Relaxed structures from a DFT study of N on O's site near the interface of amorphous HfO2 on amorphous SiO2

They can include metastable forms and reference structures, such as a clean host or a free molecule. Learned potentials proposed many of the starting structures, and made any amorphous part.

A periodic cell (Hf40NO149Si35, charge +4, net moment 1 μB), relaxed in HSE06:
225
Lattice="11 0 0 0 11 0 0 0 24.3671" pbc="T T T"
O 6.872 3.642 0.03
Si 7.846 2.336 0.065
O 0.537 8.805 0.397
O 1.167 3.225 0.534
O 6.915 1.23 0.881
O 9.188 2.771 0.921
Hf 10.468 4.574 0.917
Hf 4.196 7.595 0.881
O 1.634 0.262 1.107
O 6.107 8.018 1.184
Hf 10.758 10.475 1.245
O 8.649 5.734 1.279
O 8.878 8.616 1.355
Hf 7.164 10 1.424
O 3.859 0.867 1.788
O 8.914 0.092 1.912
Hf 2.071 2.035 2.078
O 0.553 5.796 2.146
O 3.138 9.052 2.107
Hf 5.587 1.911 2.505
O 4.1 3.332 2.526
O 3.376 6.573 2.518
O 0.092 1.376 2.631
O 5.709 10.691 2.828
O 7.295 2.975 2.886
O 0.18 9.172 2.882
Hf 9.18 1.851 2.951
Hf 7.839 4.937 2.977
O 9.731 4.052 3.071
Hf 1.706 7.787 3.175
Hf 9.329 8.298 3.312
O 7.516 9.15 3.311
Hf 3.679 10.422 3.446
O 1.455 3.353 3.638
O 5.955 5.466 3.601
Hf 3.985 5.009 3.698
O 2.455 0.935 3.884
Hf 0.324 5.024 4
O 8.343 6.609 4.118
O 8.157 0.603 4.316
O 10.98 7.138 4.278
O 5.382 1.487 4.47
O 2.15 5.689 4.747
O 2.674 8.642 4.664
Hf 6.609 10.148 4.753
O 10.074 2.289 5.048
Hf 1.183 1.927 5.127
O 4.601 10.114 5.217
O 9.34 9.029 5.273
O 3.795 3.676 5.351
O 7.625 4.394 5.356
O 6.131 8.178 5.439
Hf 6.63 6.226 5.536
O 0.295 0.115 5.597
O 4.501 6.199 5.585
O 10.309 5.212 5.747
Hf 9.239 0.287 5.971
Hf 4.513 1.932 6.149
Hf 10.009 7.295 6.093
Hf 4.18 8.27 6.156
Hf 9.12 3.619 6.312
O 2.574 1.188 6.563
Hf 2.792 5.047 6.627
O 7.352 10.613 6.61
O 1.279 3.357 6.666
O 8.229 6.706 6.907
O 8.593 1.812 7.124
O 0.501 8.185 7.093
O 6.123 2.648 7.245
Hf 0.913 10.226 7.223
O 4.944 0.448 7.571
O 2.733 9.426 7.624
O 3.424 6.768 7.721
O 9.883 10.343 7.755
O 1.24 5.713 7.91
O 6.038 5.702 7.944
O 3.67 3.609 7.956
O 5.141 8.643 7.96
Hf 6.889 0.841 8.128
O 9.453 4.334 8.194
Hf 2.077 2.241 8.344
O 0.779 0.709 8.62
Hf 1.765 7.625 8.694
Hf 5.588 3.809 8.787
Hf 7.965 6.029 8.8
Hf 4.182 10.245 9.016
Hf 0.02 4.922 9.274
O 9.844 6.703 9.26
Hf 4.977 7.205 9.308
O 3.33 1.155 9.461
O 8.388 1.031 9.559
O 6.22 10.37 9.555
O 7.41 4.273 9.717
O 6.995 7.476 9.75
O 0.506 9.133 9.663
Hf 10.141 10.925 9.677
O 1.213 3.346 9.791
O 3.295 8.27 9.834
O 5.825 2.19 9.949
O 4.651 5.144 10.229
O 1.079 6.5 10.453
Hf 8.521 2.763 10.628
O 9.132 9.411 10.681
Hf 10.385 7.806 10.857
O 10.369 1.511 10.975
O 10.054 4.112 10.998
N 3.966 4.221 10.951
Hf 7.112 9.301 11.01
O 4.038 10.613 11.229
Hf 4.293 1.705 11.263
O 5.198 8.319 11.265
O 2.868 4.721 11.385
Hf 0.521 2.889 11.804
O 8.897 6.824 11.812
O 2.499 2.095 12.225
Si 4.207 9.28 12.151
O 7.247 10.85 12.186
O 7.847 2.425 12.362
Hf 1.921 6.138 12.453
O 0.364 7.477 12.684
O 5.422 1.613 12.823
O 2.788 8.71 12.778
Si 6.98 1.212 13.022
O 7.142 8.191 12.994
O 0.847 4.6 13.262
Si 8.282 7.043 13.266
O 5.084 9.657 13.472
O 0.448 1.996 13.58
O 3.398 6.309 13.626
Si 1.974 1.539 13.731
O 2.149 10.958 13.705
O 7.668 5.773 14.017
O 9.338 7.809 14.25
Si 6.173 8.741 14.241
Si 2.226 9.449 14.184
Si 10.918 7.666 14.277
O 7.409 1.049 14.559
O 9.61 4.295 14.717
O 0.763 8.957 14.668
Si 0.162 4.708 14.812
O 5.514 7.407 14.815
O 2.837 2.184 14.891
O 5.028 4.743 14.903
Si 4.401 6.229 14.88
O 0.422 6.323 15.007
O 7.168 9.532 15.201
Si 8.243 4.954 15.312
O 3.202 9.192 15.408
Si 7.754 10.977 15.704
O 7.185 3.906 15.929
O 0.796 3.949 16.05
O 9.326 0.021 16.082
Si 5.578 3.898 16.189
O 3.581 6.412 16.249
O 5.004 2.391 16.263
Si 3.467 1.916 16.371
O 8.659 6.019 16.453
O 3.224 0.392 16.787
O 0.411 1.414 16.85
Si 3.486 9.816 16.879
O 7.016 0.282 17.094
O 5.032 9.638 17.192
Si 1.012 2.875 17.27
Si 10.059 0.674 17.384
O 2.614 2.795 17.423
O 5.01 4.626 17.534
Si 4.314 6.092 17.661
O 5.563 7.082 17.836
Si 8.983 5.896 18.036
O 2.629 9.021 17.968
Si 6.234 10.255 18.045
O 9.203 1.826 18.145
O 8.965 4.349 18.413
O 10.356 6.67 18.371
O 7.119 8.996 18.541
O 10.299 10.547 18.518
O 0.314 3.298 18.663
O 3.22 6.472 18.779
Si 9.733 3.089 19.009
O 7.875 6.545 18.97
Si 6.628 7.514 18.951
Si 2.677 7.963 19.192
O 5.791 0.078 19.354
Si 10.702 7.345 19.802
O 1.208 7.858 19.758
Si 9.767 10.231 20.022
O 9.794 8.629 20.192
O 8.277 10.775 20.321
O 5.985 7.365 20.417
O 3.65 8.538 20.363
Si 6.817 0.417 20.549
O 9.43 2.905 20.592
O 6.953 2.011 20.683
O 10.517 6.217 20.96
O 10.743 10.978 21.086
Si 4.647 7.629 21.257
Si 8.095 2.804 21.499
O 3.829 6.31 21.687
O 7.547 4.261 21.913
O 6.142 10.828 21.896
Si 0.299 0.407 22.521
O 0.866 1.941 22.51
Si 10.649 6.582 22.527
O 1.002 7.527 22.582
O 5.186 8.431 22.572
O 2.404 4.208 22.725
O 4.993 4.211 22.699
Si 3.709 5.184 22.844
O 1.607 10.345 22.828
O 8.306 1.996 22.916
O 9.357 7.372 23.043
Si 6.018 9.733 23.034
Si 6.501 4.589 23.105
Si 1.871 2.847 23.404
O 10.748 5.293 23.523
O 6.639 6.11 23.545
Si 1.455 8.767 23.478
O 7.422 9.347 23.744
O 10.347 0.154 23.774
O 3.084 1.845 23.822
O 3.018 8.765 23.954
O 3.748 5.974 24.254
O 5.205 10.341 24.324
Hf 3.252 10.935 24.336
Hf 7.949 7.34 24.354

A periodic cell (Hf40NO149Si35, charge +3, net moment 2 μB), relaxed in HSE06:
225
Lattice="11 0 0 0 11 0 0 0 24.3671" pbc="T T T"
Hf 8.047 7.31 0.065
Si 8.067 2.288 0.172
O 7.051 3.574 0.172
Hf 3.222 10.708 0.26
O 0.728 8.572 0.405
O 1.164 3.225 0.542
O 7.125 1.127 0.919
Hf 4.347 7.571 0.867
O 9.384 2.743 1.043
Hf 10.659 4.673 1.061
O 6.265 8.033 1.244
Hf 10.806 10.183 1.165
O 1.526 0.229 1.347
O 8.779 5.707 1.283
O 9.045 8.629 1.404
Hf 7.325 9.981 1.492
O 3.944 0.803 1.891
O 9.213 0.117 2.02
O 3.324 9.19 1.962
Hf 2.285 2.161 2.053
O 0.604 6.002 2.284
O 4.355 3.244 2.351
Hf 5.768 1.829 2.513
O 3.488 6.666 2.471
O 7.496 2.858 2.928
Hf 7.907 4.851 2.943
O 0.282 9.076 2.938
O 5.816 10.656 2.854
O 0.436 1.8 3.125
Hf 9.38 1.862 3.081
O 2.026 3.911 3.109
O 9.888 4.124 3.173
Hf 1.753 7.655 3.228
O 5.981 5.382 3.417
O 7.683 9.216 3.367
Hf 3.887 4.882 3.472
Hf 9.441 8.276 3.462
Hf 3.735 10.45 3.521
O 8.312 6.614 3.994
O 2.739 1.143 4.069
Hf 0.453 5.035 4.232
O 8.308 0.561 4.386
O 5.584 1.506 4.498
O 10.972 7.112 4.512
O 2.257 6.033 4.628
O 2.841 8.754 4.588
Hf 6.699 10.233 4.794
Hf 1.136 1.878 5.109
O 10.037 2.239 5.185
O 7.657 4.409 5.246
O 4 3.83 5.286
Hf 6.648 6.254 5.265
O 6.165 8.254 5.334
O 4.67 10.251 5.311
O 9.356 8.987 5.425
O 1.392 3.823 5.634
O 4.605 6.292 5.595
O 0.396 0.11 5.886
Hf 4.476 2.003 6.042
O 10.215 5.257 5.958
Hf 9.297 0.277 6.114
Hf 4.284 8.315 6.083
Hf 9.056 3.63 6.396
Hf 9.937 7.266 6.359
Hf 2.866 5.178 6.481
O 2.518 1.538 6.71
O 7.368 10.629 6.681
O 7.951 6.687 6.885
O 8.495 1.822 7.152
O 0.562 8.165 7.17
O 5.987 2.81 7.253
O 4.921 0.616 7.589
O 3.321 7.012 7.576
Hf 0.87 10.148 7.58
O 0.129 3.076 7.84
O 1.244 5.62 7.838
O 9.899 10.392 7.948
O 3.446 3.827 7.966
O 5.002 8.835 7.994
Hf 6.922 0.988 8.16
O 8.863 4.351 8.293
O 5.67 5.749 8.264
O 2.642 9.5 8.373
Hf 1.897 2.345 8.511
Hf 7.744 6.08 8.835
Hf 1.676 7.377 8.773
Hf 5.324 3.783 8.854
O 9.709 6.745 8.919
O 0.925 0.621 9.007
Hf 10.813 4.646 9.016
Hf 4.247 10.566 9.085
Hf 4.838 7.329 9.248
O 6.264 10.511 9.537
O 8.535 1.156 9.634
O 3.543 1.621 9.595
O 0.455 8.93 9.734
O 6.17 2.21 9.825
O 6.81 7.603 9.801
O 6.983 4.569 10
Hf 10.13 10.951 9.956
O 1.341 3.501 10.153
O 0.698 6.19 10.296
O 3.111 6.833 10.274
Hf 8.041 2.927 10.556
Hf 10.252 7.636 10.731
O 9.039 9.339 10.711
O 9.851 3.859 10.756
N 4.406 4.23 10.905
O 4.808 8.701 10.994
Hf 7.039 9.38 10.975
O 3.87 10.891 11.308
O 10.616 1.107 11.454
Hf 3.972 1.883 11.561
O 8.736 6.603 11.6
O 3.509 4.277 11.744
Hf 0.3 2.888 11.789
Hf 2.027 6.062 11.975
Si 4.064 9.54 12.199
O 7.191 10.919 12.168
O 7.813 2.49 12.401
O 2.216 1.92 12.485
O 0.503 7.361 12.476
O 5.39 1.722 12.846
O 7.063 8.138 12.846
O 0.911 4.602 12.927
O 2.654 9.16 12.878
Si 6.951 1.268 13.024
Si 8.221 6.962 13.072
O 3.295 6.477 13.403
O 5.121 9.709 13.407
O 0.321 2.553 13.946
O 7.597 5.786 13.941
O 9.397 7.728 13.883
Si 1.617 1.58 14.012
O 1.253 0.029 14.059
Si 10.965 7.39 14.065
Si 6.176 8.732 14.152
Si 1.938 9.596 14.31
O 7.393 1.036 14.548
O 9.497 4.147 14.453
Si 0.128 4.345 14.54
O 4.848 4.796 14.74
Si 4.247 6.308 14.697
O 5.424 7.442 14.702
O 0.763 8.598 14.729
O 0.255 6.011 14.773
O 2.759 1.964 15.033
O 7.217 9.491 15.1
Si 8.236 4.883 15.15
O 3.032 9.624 15.469
O 7.071 3.931 15.743
Si 7.786 10.942 15.654
O 0.651 3.95 16.029
Si 5.477 3.987 16.026
O 9.357 0.017 16.055
O 3.467 6.525 16.092
O 4.923 2.482 16.233
O 8.749 5.848 16.337
Si 3.42 1.979 16.523
O 0.419 1.434 16.882
O 7.06 0.256 17.044
Si 3.448 9.973 16.997
O 5.018 9.75 17.139
O 3.254 0.55 17.22
Si 0.942 2.952 17.262
Si 10.07 0.658 17.383
O 2.549 2.975 17.438
O 4.967 4.769 17.357
Si 4.211 6.196 17.503
O 5.406 7.236 17.75
Si 8.931 5.803 17.943
Si 6.234 10.302 18.024
O 2.675 9.056 18.052
O 9.194 1.784 18.159
O 10.284 6.561 18.381
O 8.827 4.293 18.46
O 7.066 9.016 18.538
O 10.334 10.516 18.5
O 0.239 3.352 18.658
O 3.136 6.456 18.672
O 7.744 6.524 18.703
Si 6.54 7.523 18.845
Si 9.68 3.07 19.02
Si 2.649 7.921 19.21
O 5.872 0.158 19.338
O 1.155 7.803 19.703
Si 10.656 7.265 19.787
Si 9.822 10.177 20.008
O 9.761 8.571 20.146
O 5.969 7.29 20.332
O 8.36 10.784 20.322
O 3.603 8.383 20.451
Si 6.886 0.388 20.575
O 9.462 2.864 20.614
O 7.008 1.968 20.843
O 10.485 6.165 20.978
O 10.86 10.851 21.072
Si 4.696 7.513 21.28
Si 8.187 2.763 21.599
O 3.963 6.149 21.733
O 6.211 10.694 21.862
O 7.657 4.221 22.042
Si 0.39 0.275 22.524
Si 10.685 6.544 22.54
O 1.053 7.476 22.473
O 0.969 1.804 22.55
O 5.319 8.305 22.576
O 2.55 4.042 22.784
O 5.128 4.093 22.859
Si 3.829 5.056 22.927
O 1.696 10.24 22.903
O 8.496 1.977 23.008
O 9.416 7.368 23.07
Si 6.07 9.665 23.058
Si 6.626 4.516 23.255
Si 1.582 8.622 23.431
Si 1.913 2.736 23.492
O 10.864 5.327 23.604
O 6.723 6.045 23.691
O 10.396 10.954 23.73
O 7.484 9.331 23.799
O 3.134 8.61 23.895
O 3.016 1.742 24.166
O 3.845 5.894 24.308
O 5.194 10.291 24.286

A periodic cell (Hf40NO149Si35, charge +3, net moment 2 μB), relaxed in HSE06:
225
Lattice="11 0 0 0 11 0 0 0 24.3671" pbc="T T T"
Hf 8.046 7.319 0.052
Si 8.065 2.291 0.166
O 7.056 3.583 0.16
Hf 3.229 10.709 0.257
O 0.738 8.574 0.409
O 1.159 3.228 0.532
O 7.124 1.135 0.918
Hf 4.349 7.572 0.86
O 9.378 2.747 1.043
Hf 10.656 4.669 1.051
O 6.264 8.037 1.23
Hf 10.806 10.184 1.163
O 1.525 0.228 1.34
O 8.774 5.716 1.278
O 9.047 8.631 1.395
Hf 7.325 9.99 1.488
O 3.949 0.801 1.885
O 9.206 0.111 2.019
Hf 2.279 2.152 2.044
O 3.335 9.196 1.95
O 4.343 3.243 2.334
O 0.598 5.995 2.277
Hf 5.757 1.831 2.523
O 3.477 6.67 2.462
O 7.484 2.863 2.929
Hf 7.903 4.853 2.927
O 0.273 9.074 2.939
O 5.824 10.669 2.861
O 0.411 1.806 3.11
Hf 9.362 1.861 3.077
O 2.015 3.907 3.098
O 9.875 4.125 3.169
Hf 1.738 7.649 3.221
Hf 3.873 4.88 3.445
O 5.975 5.379 3.406
Hf 9.43 8.265 3.446
O 7.667 9.193 3.352
Hf 3.73 10.449 3.516
O 2.691 1.116 4.025
O 8.308 6.599 4.005
Hf 0.442 5.023 4.226
O 8.282 0.553 4.381
O 5.527 1.528 4.506
O 10.951 7.097 4.499
O 2.243 6.029 4.622
O 2.826 8.743 4.578
Hf 6.695 10.198 4.795
Hf 1.121 1.863 5.092
O 10.017 2.23 5.179
O 3.999 3.849 5.259
O 7.642 4.39 5.259
Hf 6.633 6.229 5.258
O 6.166 8.229 5.343
O 4.674 10.215 5.291
O 9.331 8.982 5.41
O 1.385 3.809 5.62
O 4.595 6.284 5.587
O 0.376 0.099 5.879
O 10.207 5.241 5.966
Hf 9.279 0.269 6.103
Hf 4.479 2.059 6.075
Hf 4.269 8.297 6.07
Hf 9.904 7.248 6.335
Hf 9.046 3.613 6.407
Hf 2.859 5.17 6.465
O 2.523 1.539 6.673
O 7.354 10.62 6.685
O 7.93 6.659 6.889
O 0.529 8.126 7.149
O 8.489 1.803 7.158
O 6.017 2.81 7.303
O 4.941 0.606 7.551
O 3.317 6.993 7.566
Hf 0.828 10.109 7.56
O 0.104 3.066 7.827
O 1.258 5.588 7.843
O 3.466 3.772 7.911
O 9.86 10.378 7.943
O 5.002 8.814 7.984
Hf 6.92 0.966 8.167
O 8.837 4.316 8.321
O 5.646 5.73 8.292
O 2.63 9.487 8.288
Hf 1.881 2.321 8.482
Hf 7.736 6.054 8.831
Hf 1.671 7.362 8.753
Hf 5.305 3.772 8.885
O 9.702 6.71 8.915
O 0.896 0.605 8.961
Hf 10.812 4.638 9.013
Hf 4.223 10.551 9.016
Hf 4.848 7.331 9.254
O 3.497 1.515 9.532
O 6.238 10.495 9.543
O 8.513 1.169 9.649
O 0.454 8.923 9.693
O 6.837 7.6 9.773
O 6.095 2.187 9.906
Hf 10.122 10.963 9.943
O 6.939 4.562 10.037
O 1.355 3.507 10.11
O 0.704 6.19 10.298
O 3.093 6.923 10.263
Hf 8.037 2.939 10.57
Hf 10.249 7.635 10.709
O 9.048 9.341 10.696
O 9.86 3.849 10.764
N 4.129 3.982 10.846
Hf 7.045 9.364 10.975
O 4.887 8.602 11.063
O 3.89 10.793 11.257
O 10.68 1.118 11.42
Hf 4.088 1.78 11.484
O 8.748 6.617 11.613
O 3.803 4.726 11.745
Hf 0.352 2.905 11.764
Hf 2.041 6.157 11.999
Si 4.102 9.481 12.202
O 7.237 10.901 12.168
O 2.345 2.011 12.441
O 7.839 2.479 12.409
O 0.479 7.421 12.465
O 5.427 1.67 12.859
O 0.945 4.647 12.892
O 7.073 8.138 12.862
O 2.684 9.112 12.871
Si 6.993 1.245 13.032
Si 8.232 6.968 13.087
O 5.136 9.715 13.421
O 3.247 6.52 13.491
O 0.412 2.579 13.905
O 7.617 5.777 13.943
O 9.392 7.736 13.917
O 1.374 0.073 13.973
Si 1.73 1.629 13.956
Si 10.967 7.435 14.064
Si 6.19 8.733 14.169
Si 1.972 9.613 14.287
O 9.545 4.161 14.437
Si 0.176 4.381 14.515
O 7.446 1.024 14.552
Si 4.245 6.321 14.742
O 5.43 7.45 14.724
O 0.751 8.666 14.705
O 4.859 4.813 14.771
O 0.295 6.05 14.751
O 2.828 1.997 15.024
Si 8.273 4.878 15.144
O 7.238 9.486 15.115
O 3.043 9.618 15.467
O 7.103 3.932 15.739
Si 7.823 10.931 15.663
O 0.695 3.972 16.002
Si 5.512 4 16.045
O 9.394 0.005 16.06
O 3.48 6.527 16.144
O 4.964 2.494 16.267
O 8.788 5.84 16.334
Si 3.456 1.99 16.527
O 0.442 1.453 16.867
O 7.096 0.258 17.049
Si 3.468 9.977 16.99
O 5.043 9.767 17.124
O 3.268 0.555 17.207
Si 0.967 2.971 17.241
Si 10.102 0.67 17.379
O 2.572 2.985 17.433
O 5.018 4.782 17.384
Si 4.239 6.196 17.542
O 5.417 7.257 17.777
Si 8.955 5.81 17.942
Si 6.252 10.313 18.023
O 9.22 1.797 18.147
O 2.71 9.055 18.053
O 10.31 6.568 18.376
O 8.838 4.306 18.472
O 10.368 10.535 18.502
O 0.255 3.377 18.633
O 7.079 9.032 18.553
O 3.165 6.452 18.712
O 7.769 6.544 18.689
Si 6.563 7.536 18.86
Si 9.702 3.081 19.012
Si 2.675 7.928 19.22
O 5.883 0.176 19.33
O 1.176 7.817 19.705
Si 10.678 7.275 19.781
Si 9.839 10.187 20.002
O 9.777 8.58 20.133
O 5.999 7.291 20.348
O 8.376 10.796 20.31
O 3.629 8.396 20.459
Si 6.902 0.397 20.565
O 9.486 2.865 20.607
O 7.026 1.976 20.836
O 10.497 6.175 20.971
O 10.871 10.853 21.074
Si 4.717 7.518 21.286
Si 8.208 2.768 21.591
O 3.974 6.159 21.736
O 6.226 10.697 21.85
O 7.677 4.226 22.032
Si 0.397 0.278 22.526
O 0.975 1.807 22.546
Si 10.688 6.55 22.535
O 1.057 7.479 22.475
O 5.333 8.312 22.584
O 2.56 4.045 22.78
O 5.141 4.095 22.839
Si 3.841 5.056 22.922
O 1.701 10.242 22.905
O 8.505 1.981 23.004
O 9.42 7.378 23.061
Si 6.08 9.678 23.053
Si 6.637 4.521 23.239
Si 1.588 8.625 23.432
Si 1.917 2.741 23.487
O 10.859 5.33 23.597
O 6.731 6.05 23.672
O 10.4 10.956 23.73
O 7.493 9.346 23.798
O 3.142 8.61 23.887
O 3.016 1.746 24.168
O 3.86 5.887 24.308
O 5.202 10.308 24.276

A periodic cell (Hf40NO149Si35, charge +2, net moment 1 μB), relaxed in HSE06:
225
Lattice="11 0 0 0 11 0 0 0 24.3671" pbc="T T T"
Hf 8.047 7.317 0.075
Si 8.053 2.298 0.174
O 7.046 3.589 0.151
Hf 3.229 10.715 0.269
O 0.723 8.581 0.397
O 1.151 3.226 0.53
O 7.114 1.143 0.924
Hf 4.344 7.585 0.876
O 9.368 2.754 1.044
Hf 10.652 4.673 1.073
O 6.264 8.034 1.238
Hf 10.799 10.186 1.163
O 1.516 0.233 1.317
O 8.769 5.719 1.296
O 9.05 8.636 1.403
Hf 7.332 10.002 1.5
O 3.954 0.802 1.887
O 9.199 0.119 2.008
Hf 2.276 2.15 2.049
O 3.337 9.209 1.964
O 4.345 3.248 2.326
O 0.598 6.003 2.282
O 3.479 6.685 2.468
Hf 5.753 1.839 2.558
O 7.483 2.869 2.939
O 0.279 9.081 2.936
O 5.838 10.683 2.876
Hf 7.902 4.861 2.969
O 0.406 1.81 3.096
Hf 9.366 1.867 3.085
O 2.015 3.909 3.088
O 9.885 4.13 3.174
Hf 1.752 7.665 3.253
Hf 3.879 4.882 3.442
O 5.978 5.391 3.43
O 7.679 9.198 3.359
Hf 9.441 8.265 3.463
Hf 3.744 10.457 3.54
O 2.655 1.093 3.989
O 8.316 6.612 4.022
Hf 0.457 5.031 4.234
O 8.302 0.557 4.383
O 5.485 1.547 4.531
O 10.976 7.11 4.511
O 2.261 6.033 4.619
O 2.835 8.758 4.601
Hf 6.713 10.198 4.813
Hf 1.132 1.867 5.092
O 10.038 2.236 5.173
O 4.011 3.875 5.233
O 7.676 4.401 5.248
Hf 6.65 6.236 5.308
O 4.7 10.208 5.3
O 6.198 8.233 5.369
O 9.356 8.981 5.417
O 1.405 3.814 5.612
O 4.614 6.308 5.619
O 0.4 0.099 5.872
O 10.229 5.256 5.968
Hf 9.305 0.262 6.112
Hf 4.305 8.317 6.116
Hf 4.504 2.122 6.156
Hf 9.073 3.618 6.415
Hf 9.937 7.259 6.369
Hf 2.887 5.181 6.472
O 2.531 1.527 6.664
O 7.385 10.62 6.68
O 7.971 6.677 6.906
O 8.523 1.806 7.148
O 0.583 8.141 7.157
O 6.043 2.837 7.304
O 4.94 0.618 7.593
O 3.339 6.994 7.592
Hf 0.889 10.127 7.559
O 0.123 3.07 7.804
O 3.51 3.741 7.843
O 1.285 5.589 7.842
O 9.913 10.353 7.929
O 5.025 8.813 8.01
Hf 6.932 1.002 8.159
O 8.865 4.337 8.307
O 5.717 5.752 8.272
O 2.668 9.513 8.348
Hf 1.91 2.324 8.477
Hf 1.693 7.361 8.775
Hf 7.762 6.07 8.87
O 9.74 6.731 8.915
O 0.918 0.613 8.969
Hf 5.33 3.807 8.973
Hf 10.83 4.627 9.009
Hf 4.262 10.585 9.124
Hf 4.859 7.316 9.268
O 6.303 10.506 9.51
O 8.567 1.139 9.622
O 3.512 1.587 9.559
O 0.478 8.913 9.723
O 6.217 2.185 9.831
O 6.828 7.596 9.83
Hf 10.148 10.931 9.94
O 1.345 3.475 10.11
O 7.013 4.566 10.055
O 0.726 6.161 10.286
O 3.113 6.888 10.282
Hf 8.075 2.905 10.561
O 9.88 3.842 10.747
N 4.276 4.165 10.727
Hf 10.292 7.618 10.741
O 9.066 9.323 10.718
O 4.822 8.755 10.973
Hf 7.059 9.398 10.96
O 3.95 10.977 11.301
O 10.621 1.085 11.442
Hf 4 2.078 11.517
O 8.756 6.587 11.585
O 3.443 4.216 11.727
Hf 0.335 2.856 11.775
Hf 2.106 5.985 11.935
Si 4.094 9.627 12.177
O 7.178 10.934 12.162
O 7.863 2.475 12.409
O 2.204 1.886 12.455
O 0.552 7.326 12.451
O 5.404 1.81 12.826
O 7.089 8.143 12.836
O 2.683 9.225 12.85
O 0.908 4.58 12.918
Si 6.935 1.29 13.013
Si 8.249 6.968 13.055
O 3.3 6.494 13.398
O 5.143 9.723 13.405
O 9.441 7.733 13.843
O 0.324 2.535 13.938
O 7.626 5.803 13.944
Si 1.632 1.569 13.979
Si 0.01 7.368 14.027
O 1.25 0.025 14.095
Si 6.192 8.735 14.132
Si 1.964 9.598 14.288
O 7.358 1.036 14.545
O 9.501 4.132 14.462
Si 0.136 4.327 14.516
O 4.855 4.806 14.731
Si 4.257 6.32 14.68
O 5.441 7.446 14.687
O 0.81 8.571 14.7
O 0.254 5.994 14.762
O 2.767 1.973 15.007
Si 8.251 4.888 15.148
O 7.228 9.485 15.099
O 3.057 9.611 15.455
Si 7.774 10.946 15.642
O 7.077 3.945 15.74
O 9.346 0.032 16.047
O 0.657 3.939 16.015
Si 5.482 3.992 16.011
O 3.485 6.538 16.083
O 4.93 2.486 16.217
O 8.758 5.849 16.344
Si 3.426 1.98 16.493
O 0.421 1.426 16.885
O 7.054 0.248 17.041
Si 3.452 9.97 16.98
O 3.268 0.549 17.192
Si 0.948 2.946 17.247
O 5.016 9.732 17.162
O 4.966 4.763 17.348
Si 10.066 0.66 17.374
O 2.555 2.965 17.424
Si 4.229 6.199 17.488
O 5.441 7.219 17.735
Si 8.948 5.803 17.946
O 2.661 9.066 18.04
Si 6.236 10.296 18.029
O 9.197 1.785 18.162
O 10.305 6.555 18.385
O 8.838 4.295 18.468
O 10.326 10.513 18.489
O 0.249 3.35 18.647
O 7.071 9.015 18.551
O 3.158 6.47 18.659
O 7.774 6.532 18.72
Si 6.554 7.516 18.846
Si 9.693 3.069 19.019
Si 2.659 7.931 19.196
O 5.88 0.159 19.341
O 1.171 7.794 19.708
Si 10.67 7.262 19.791
Si 9.829 10.178 20.003
O 9.778 8.572 20.143
O 5.966 7.271 20.324
O 8.367 10.78 20.324
O 3.618 8.399 20.431
Si 6.897 0.392 20.575
O 9.479 2.862 20.615
O 7.024 1.973 20.83
O 10.487 6.169 20.986
O 10.869 10.859 21.06
Si 4.697 7.523 21.273
Si 8.199 2.766 21.597
O 3.945 6.173 21.737
O 6.223 10.713 21.869
O 7.666 4.227 22.024
Si 0.397 0.276 22.519
O 0.977 1.806 22.541
Si 10.682 6.552 22.55
O 1.054 7.478 22.476
O 5.326 8.324 22.557
O 2.555 4.05 22.786
O 5.135 4.115 22.828
Si 3.831 5.069 22.927
O 1.7 10.24 22.888
O 8.492 1.983 23.01
O 9.415 7.383 23.072
Si 6.078 9.676 23.059
Si 6.633 4.531 23.235
Si 1.584 8.63 23.43
Si 1.912 2.741 23.491
O 10.853 5.334 23.611
O 6.736 6.06 23.663
O 10.398 10.952 23.718
O 7.488 9.341 23.803
O 3.136 8.614 23.895
O 3.018 1.748 24.162
O 3.861 5.899 24.311
O 5.198 10.294 24.284
